1. Cd4HgS4Se in R3m: DFT-r2SCAN harmonic mean of the directional hole effective masses 0.286 m_e